Computed values

LDA on r²SCAN+rVV10 geometries run on free-standing GeO2(100) thin film (rutile, P42/mnm, 6 cation layers), no adsorbates (remark: not checked against measurements) finished: E_surf (mean of both faces) = 1.37 J m⁻², total energy minus that of the bulk rutile (P42/mnm) phase = 360.8 meV per cation, absolute vacuum-level difference between the two surfaces = 0.00 eV
PBEsol ΔSCF on r²SCAN geometries run on β-Ga2O3 [C2/m], In on Ga's site, charge 0, on the Ga site with 6 O at 1.94 to 2.07 Å, atom: O with 2 Ga at 1.82 Å and 1 In at 2.07 Å, 2.1 Å from the defect (remark: such values missed their lab check) finished: O 1s core-level shift relative to the same site in the perfect crystal = -0.13 eV, O 1s XPS chemical shift vs. the mean of all oxygen sites in the defect-free crystal = -0.02 eV
DFT (PBEsol) run on SrTiO3–LaAlO3 perovskite superlattice with (111) orientation, 3/1 periodicity in cation planes, stress-free cell, space group P1, pseudocubic frame with a ≤ b ≤ c (remark: not checked against measurements) finished: unit cell parameter a = 3.854 Å, b-axis lattice constant = 3.857 Å, c = 3.874 Å, V/Z = 57.57 Å³, mean bridging-anion bond angle between neighbouring octahedra = 169.4 °, max(abs(α − 90°), abs(β − 90°), abs(γ − 90°)) = 0.1 °
HSE06 on r²SCAN geometries run on amorphous oxide of Ga and Zn in the atomic ratio 1:2, Ga atom (bonded to 4 O; 3.91 Å from the defect) at an O vacancy (charge +2; the missing O was bonded to 2 Ga and 2 Zn; nearest metals Ga at 2.1 Å, Zn at 2.4 Å, Zn at 2.8 Å, Ga at 3.0 Å and Zn at 3.4 Å) (remark: such values missed their lab check; a learned potential made the glass; includes a lasting rearrangement of the glass) finished: nuclear quadrupole coupling constant C_Q of ⁷¹Ga = 24.5 MHz
PBEsol + Boltzmann transport with a constant mean free path run on beta-LuAlB4, r²SCAN meta-GGA geometry, axes labelled b, a, c from longest to shortest (remark: the same calculation in r2SCAN missed its lab check; so anisotropic that a polycrystal's value can lie far from the mean) finished: ordinary Hall coefficient for B ∥ a and ωcτ ≪ 1 at 295 K (RH < 0 for electrons) = -3.61 ×10⁻¹⁰ m³/C, initial slope dρ_H/dB of the ordinary Hall resistivity for B ∥ b at 295 K (negative if electron-like) = 4.06 ×10⁻¹⁰ m³/C, ordinary part of the weak-field Hall coefficient at 295 K for H//c (RH < 0 if electron-like) = -3.31 ×10⁻¹⁰ m³/C, ordinary Hall effect (OHE) coefficient averaged over orientations at 295 K (weak field, negative for electrons) = -0.954 ×10⁻¹⁰ m³/C
RPBE on r²SCAN+rVV10 geometries run on metal-ferroelectric-metal stack of (001)-oriented P4mm BaTiO3 and Ir(001) electrodes at zero bias, 17 cation planes thick, ending in BaO, fcc Ir strained to fit the film, abrupt single-domain model (remark: the same calculation in r2SCAN+rVV10 missed its lab check; carriers spilled into the film in r2SCAN+rVV10, so barriers and fields reflect a pinned band edge, not the interface; includes any change in the interface's bonding) finished: ferroelectric modulation of the electron barrier height (polarisation away from minus towards the electrode) = -0.92 eV
r2SCAN meta-GGA run on amorphous oxide of In and Zn in the atomic ratio 1:2, H atom (neighbours Zn at 1.66 Å (which has 3 O), Zn at 1.80 Å (4 O); nearest O at 2.38 and 2.61 Å) at interstitial H (charge 0; as H on metal; nearest metals Zn at 1.7 Å, Zn at 1.8 Å, Zn at 2.5 Å, Zn at 3.1 Å and In at 3.3 Å) (remark: a learned potential made the glass; the structure isn't a minimum in HSE06; this form is never the stable one in HSE06) finished: atomic s spin population ρs in the PAW sphere = 0.081 electrons
HISS run on InGaZnO4 [#10], Mn incorporated on the Ga sublattice, no cation disorder, net spin moment per supercell 4 μB in charge state 0 and 5 μB in charge state -1 finished: generalized coordinate change ΔQ, charge states 0/-1 = 2.73 amu^½ Å, maximum displacement of any atom between the q = 0 and q = -1 geometries = 0.26 Å
r²SCAN+rVV10 on rescaled rev-vdW-DF2 geometries run on one Ti solute atom at a top-plane substitutional site of the Mo(321) stepped surface (remark: the same calculation in rev-vdW-DF2 missed its lab check on pure metals) finished: formation energy of substitutional Ti on the Mo site (referenced to the elemental solids) = -0.91 eV, seg. energy (ref. like site at depth 4.0 Å, negative favors this site) = -0.05 eV
RPBE//rev-vdW-DF2 run on atomic H adsorbed on Si-terminated C54-TiSi2(111) precovered with 8.8 Br per nm², A = 1.36 nm² (remark: the same calculation in rev-vdW-DF2 missed its lab check on clean surfaces; the surface itself rearranges; the layer has a lower arrangement that the search missed; the search may have missed a lower arrangement of the layer; may include a further rebuilding of the surface; the layer is metastable) finished: formation energy relative to H2(g) = -0.21 eV, adsorption energy penalty vs. the clean surface (positive = weaker binding) = -0.08 eV
LAK on r²SCAN geometries run on amorphous multicomponent oxide with In, Ga and Zn cations in a mole ratio of 2:1:1, Ga atom (neighbours O at 1.84, 1.88, 1.93 and 1.95 Å; nearest metal In at 2.97 Å; 1.8 Å from the defect) at an O vacancy (charge +1; the missing O was bonded to 1 In, 2 Ga and 1 Zn; nearest metals Ga at 1.8 Å, Ga at 1.9 Å, In at 2.2 Å, Zn at 2.2 Å and In at 3.7 Å) (remark: a learned potential made the glass; this form is never the stable one in HSE06) finished: atomic s spin population ρs in the PAW sphere = 0.015 electrons, p contribution to the atom's net spin in its projector augmented-wave (PAW) sphere = 0.023 electrons, local d spin magnetization in the PAW sphere = 0.014 electrons
transition-state theory on r²SCAN+rVV10 run on Ru (0001) surface, no adsorbates, etch step SF6(g) → 3 F (each on 1 Ru) + SF3 (near the surface, with no covalent bond to it), where the SF3 is held as a cation (SF6 breaking its S-F bond), cell area 1.01 nm² (remark: not checked against measurements) finished: log10 r (r in s⁻¹ per free site) from the gas phase at 1 Torr, 250 °C = 4.4, log10 r (r in s⁻¹ per free site) from the gas phase at 1 Torr, 600 °C = 4.3, log10 k (k in s⁻¹) at 25 °C, starting from the adsorbed state = 10.6, log10 k (k in s⁻¹) at 250 °C, starting from the adsorbed state = 11.7
r²SCAN on HSE06 geometries run on diamond cubic Si [Fd-3m], Ge on Si's site next to interstitial H, charge 0, spin 1/2, about C3v symmetry (remark: this charge is never the stable one; probably depends on the cell's size) finished: total net spin on germanium atoms = 0.15 electrons, total net spin on hydrogen atoms = 0.06 electrons, total net spin on silicon atoms = 0.79 electrons
HSE06 hybrid DFT run on O on an outer site of N in free-standing monolayer WSi2N4 (remark: such sites, shapes and spins missed their lab check) finished: spin magnetic moment per supercell, charge state -1 = 0.0 μ_B, shortest O–Si interatomic distance at charge -1 = 1.61 Å, Bader charge of the O atom in charge state -1 = -1.67 e
rev-vdW-DF2 run on AlClF(ads) → AlF(ads) + Cl(ads) on NiAl(110) with mixed Al/Ni termination (remark: the saddle has no imaginary mode on a rigid slab) finished: length of the breaking Al-Cl bond in the transition state = 3.40 Å, transition-state net Bader charge of the adsorbate = 0.03 e, zero-point energy contribution to the forward activation barrier = -0.01 eV
B2GP-PLYP-D3(BJ)//ωB97X-D3(BJ) run on gas-phase dissociative ionization e⁻ + SnMe(vinyl) → Sn(vinyl) + CH3⁺ + 2 e⁻ (remark: not checked against measurements) finished: thermochemical onset at 0 K = 12.11 eV
harmonic transition-state theory on rev-vdW-DF2 run on the reaction Ta((CH3)3CN)(N(CH3)2)2(NH3)* → Ta((CH3)3CN)(N(CH3)2)2(NH2)* + H* on N-terminated ε-TaN(10-11) (remark: this method missed its lab check on barriers) finished: log10 of the forward rate constant in s⁻¹ at 200 °C = 5.8, log10 of the forward rate constant in s⁻¹ at 300 °C = 7.0, log10 of the forward rate constant in s⁻¹ at 400 °C = 7.8, common logarithm of the rate constant of the back reaction in s⁻¹ per site, at 300 °C and unit coverages = -2.2
CCSD(T)//ωB97X-D3(BJ) run on ionizing collision of an electron with a free SiHF3 molecule producing SiF3 + H⁺ + 2e (remark: not checked against measurements) finished: thermochemical onset at 0 K = 17.89 eV
r2SCAN meta-GGA run on Cu2O [#224], H–H defect pair (H_i–H_i), charge 0, atom: Cu with 1 H at 1.56 Å, 1 O at 1.86 Å and 1 Cu at 2.44 Å, 1.6 Å from the defect finished: net Bader charge on Cu in the ground state = 0.34 e, Bader charge difference Δq of Cu (defective minus pristine crystal) = -0.21 e
B2GP-PLYP-D3(BJ)//ωB97X-D3(BJ) run on the gas-phase dissociative ionization e⁻ + AlCl2(StBu) → AlCl(StBu)⁺ (rearranged) + Cl + 2 e⁻ (remark: not checked against measurements) finished: thermochemical onset at 0 K = 11.58 eV
DFT (PBEsol) run on CoSi [P213], randomly placed C atoms on Si sites, 6.2 per 100 lattice sites, or 12% of the Si sites finished: root-mean-square displacement of atoms from their ideal lattice positions = 0.17 Å, largest principal strain against the perfect crystal at equal volume (in any cell, uncertain by up to 2 points) = 0.8 %
ωB97X-D3(BJ) run on gaseous HfF3(NH3)⁻, singlet, anion of: amminetrifluorohafnium finished: maximum F–Hf–N valence angle = 179 °
ωB97M-V//ωB97X-D3(BJ) run on gaseous SiPhCl2⁺, cation of: dichloro(phenyl)silicon finished: spin multiplicity of the lowest electronic state = 1
PBE0-D3(BJ)//ωB97X-D3(BJ) run on gas-phase reaction TaI5 + HCl → TaClI4 + HI (remark: the same calculation in ωB97M-V missed its lab check on activation energies) finished: enthalpy barrier at 298 K with respect to the free reactants on the singlet potential energy surface = 5.2 kJ/mol